When the Cu1 La1 Pd1 Sn2(100) surface (No. 129) (9.0 Å thick film) is calculated with HISS, the density of states within about 0.2 eV of the Fermi level is 0.495 states/eV per atom.
We ran r2SCAN+SOC on the As1 Pd2 Te1(11-20) surface (No. 187) (9.9 Å thick film) (remark: doubtful) and found that its density of states within about 0.2 eV of the Fermi level is 0.501 states/eV per atom.
When the P1 Se3 Sn4(100) surface (No. 139) (11.6 Å thick film) is calculated with DFT (r2SCAN), the density of states within about 0.2 eV of the Fermi level is 0.345 states/eV per atom.
When the Mo4 Nb2 W3(11-20) surface (No. 164) (4.5 Å thick film) is calculated with r2SCAN+SOC, the density of states within about 0.2 eV of the Fermi level is 0.858 states/eV per atom.
We ran DFT (r2SCAN) on the Al2 Cu4 Zn3(10-10) surface (No. 164) (14.3 Å thick film) (remark: doubtful: the cells may differ in a second way, such as a distortion that only some of them made, so their differences needn't come from the stated change) and found that its density of states within about 0.2 eV of the Fermi level is 0.291 states/eV per atom.
When the O4 Ti1 V1(100) surface (No. 51) (3.8 Å thick film) is calculated with r2SCAN+D3(BJ)-ATM, the density of states within about 0.2 eV of the Fermi level is 0.242 states/eV per atom and the spin polarisation near the Fermi level is 96.55 %.
We ran mBEEF on the (111) surface of CrIr3 (Pm-3m) (4.4 Å film) and found that its density of states within about 0.2 eV of the Fermi level is 1.141 states/eV per atom and its largest spin moment on one atom is 2.706 μB.
When the ordered Ba0.5Sr1.5Zn(110) surface (No. 12) (12.8 Å thick film) is calculated with DFT (PBEsol), the density of states within about 0.2 eV of the Fermi level is 1.218 states/eV per atom.
When the (010) surface of Sc5S6 (C2/m) (10.9 Å film) is calculated with vdW-DF3-opt2, the density of states within about 0.2 eV of the Fermi level is 0.598 states/eV per atom.
We ran DFT (r2SCAN) on the Sb2 Ti5 Zn1(100) surface (No. 140) (10.4 Å thick film) and found that its density of states within about 0.2 eV of the Fermi level is 1.037 states/eV per atom.
We ran r2SCAN-L on Cu4 Sc1 Zr3 (No. 123) and found that its density of states within about 0.2 eV of the Fermi level is 1.187 states/eV per atom.
When the (11-20) surface of HfTi2C2N (P3m1) (6.2 Å film) is calculated with DFT (PBEsol), the density of states within about 0.2 eV of the Fermi level is 0.534 states/eV per atom.